## H⁻ formation from gaseous TaH3 by electron-induced ion-pair dissociation, leaving TaH2⁺
r²SCAN-D4//ωB97X-D3(BJ) results
remark: not checked against measurements
E_th (thermochemical, 0 K): 9.92 eV

## fragmentation of an isolated GeCl4(NH3) molecule into GeCl4⁻ and NH3 upon electron attachment
PBE0-D3(BJ)//ωB97X-D3(BJ) results
remark: not checked against measurements
E_th (thermochemical, 0 K): -1.81 eV

## fragmentation of gaseous WF3(NH2) into WF3 and NH2⁻ upon electron capture
CCSD(T)//ωB97X-D3(BJ) results
remark: not checked against measurements; a ground state's spin is unsure
E_th (thermochemical, 0 K): 3.09 eV

## gas-phase dissociative ionization e⁻ + SiCl3(NHMe) → SiCl2(NHMe) + Cl⁺ + 2 e⁻
ωB97M-V//ωB97X-D3(BJ) results
remark: not checked against measurements
E_th (thermochemical, 0 K): 17.82 eV

## gas-phase dissociative electron attachment e⁻ + BMe(OMe) → B(OMe) + CH3⁻
CCSD(T)//ωB97X-D3(BJ) results
remark: not checked against measurements
E_th (thermochemical, 0 K): 2.22 eV

## the gas-phase dissociative electron attachment e⁻ + CH2(SiH3)2 → CH2SiH3 + SiH3⁻, parent molecule: 1,3-disilapropane
B2GP-PLYP-D3(BJ)//ωB97X-D3(BJ) results
remark: not checked against measurements
E_th (thermochemical, 0 K): 2.43 eV

## Mo(CO)2 + Br⁺ + 2e⁻ channel in the electron ionization of gas-phase MoBr(CO)2
B2GP-PLYP-D3(BJ)//ωB97X-D3(BJ) results
remark: not checked against measurements; a ground state's spin is unsure
E_th (thermochemical, 0 K): 15.30 eV

## gas-phase dissociative electron attachment e⁻ + EtCOOH → CH3CH2CO2⁻ + H, parent molecule: propionic acid
r²SCAN-D4//ωB97X-D3(BJ) results
remark: not checked against measurements
E_th (thermochemical, 0 K): 1.35 eV